| Crystal | Symmetry | Case | Functional | Remark | Isotropic ⁷³Ge hyperfine coupling a [MHz] | Axial ⁷³Ge hyperfine coupling b (A∥ = a + 2b) [MHz] |
|---|---|---|---|---|---|---|
| diamond-cubic Ge | Fd-3m, cubic | manganese interstitial (Mn_i), at the measured lattice, charge +1, spin 2, about C3v symmetry, nucleus: Ge with 4 Ge at 2.43 to 2.53 Å and 1 Mn at 2.88 Å, 2.88 Å from the atom with the most spin, mean of 3 alike | r²SCAN on HSE06 geometries | the isotropic part lacks core polarization | -1.03 | 0.27 |
| wurtzite GaN | P63mc, hexagonal | vacancy–germanium complex (VN–GeGa), charge +1, spin 1/2, about C3v symmetry, nucleus: Ge with 3 N at 1.92 Å, part of the defect and with the most spin | PBEsol on HSE06 geometries | the isotropic part lacks core polarization | -399 | -11.7 |
| alpha-quartz GeO2 | P3121 | Al on Ge's site next to Si on Ge's site, charge 0, spin 1/2, about C1 symmetry, nucleus: Ge with 4 O at 1.73 to 1.75 Å, 3.72 Å from the atom with the most spin | r²SCAN on HSE06 geometries | HSE06, which gave the structure, may spread the hole too far; the isotropic part lacks core polarization | 0.82 | -0.05 |
| wurtzite AlN | P63mc, hexagonal | nitrogen–germanium complex (N_i–Ge_Al), charge +1, spin 1/2, about Cs symmetry, nucleus: Ge with 4 N at 1.83 to 1.86 Å, part of the defect, 1.83 Å from the atom with the most spin | HSE | the isotropic part lacks core polarization | 13.0 | 0.49 |
| zinc-blende SiGe | - | cobalt-for-silicon substitution (CoSi), an ordered alloy, charge -2, spin 3/2, about Td symmetry, nucleus: Ge with 4 Si at 2.39 to 2.41 Å, 6.05 Å from the atom with the most spin, mean of 12 alike | HSE | the isotropic part lacks core polarization | -1.99 | -0.18 |